Computed values

At the PBEsol level, rutile tin dioxide (+1% biaxial strain in the (001) plane) shows a strain normal to the (001) plane of -0.681 %.
According to PBE, Ba₂TiTaO₆ (barium titanium tantalum oxide) (space group P4/mmm) (+1% biaxial strain in the (001) plane) has a strain normal to the (001) plane of -0.662 %.
According to PBE, scheelite-type NaO4I (space group I41/a) (+1.5% biaxial strain in the (001) plane) has a strain normal to the (001) plane of -1.338 %.
According to PBEsol, Pb2ZrTiO6 (space group I4mm) (+0.75% biaxial strain in the (001) plane) has a strain normal to the (001) plane of -0.938 %.
According to PBEsol, BaSrRuO₄ (barium strontium ruthenium oxide) (space group I4mm) (+2% biaxial strain in the (001) plane) has a strain normal to the (001) plane of -1.331 %.
At the PBE level, t-hafnium oxide (+1.5% biaxial strain in the (001) plane) shows a strain normal to the (001) plane of -0.544 %.
At the PBEsol level, defect chalcopyrite cadmium aluminum selenide (+0.8% biaxial strain in the (001) plane) shows a strain normal to the (001) plane of -0.955 %.
At the PBE level, MgRuSn4 (space group I4/mcm) (-1.2% biaxial strain in the (001) plane) shows a strain normal to the (001) plane of 0.721 %.
According to r2SCAN, β-HGaO2 (space group Pmn21) (-1% biaxial strain in the (001) plane) has a strain normal to the (001) plane of 0.639 %.
At the PBEsol level, HfCoNiSi₂ (hafnium cobalt nickel silicide) (space group I-4m2) (-1.2% biaxial strain in the (001) plane) shows a strain normal to the (001) plane of 1.196 %.
At the PBE level, NiCu4Zn5 (space group P4/mmm) (-1.6% biaxial strain in the (001) plane) shows a strain normal to the (001) plane of 3.105 %.
According to PBE, Ba2RuTaO6 (space group P4/mmm) (+3% biaxial strain in the (001) plane) has a strain normal to the (001) plane of -1.400 %.
At the PBE level, Sr₂TiCrO₆ (strontium titanium chromium oxide) (space group P4/mmm) (-1.5% biaxial strain in the (001) plane) shows a strain normal to the (001) plane of 1.130 %.
According to PBE, ordered Sn₀.₅Ge₀.₅C₇ (space group P-4m2) (+0.5% biaxial strain in the (001) plane) has a strain normal to the (001) plane of -0.239 %.
According to PBE, Pb2ZrHfO6 (space group P4mm) (+1% biaxial strain in the (001) plane) has a strain normal to the (001) plane of -0.954 %.
According to PBE, ordered Hf₀.₇₅Zr₀.₂₅O₂ (space group I-42m) (+1% biaxial strain in the (001) plane) has a strain normal to the (001) plane of -0.390 %.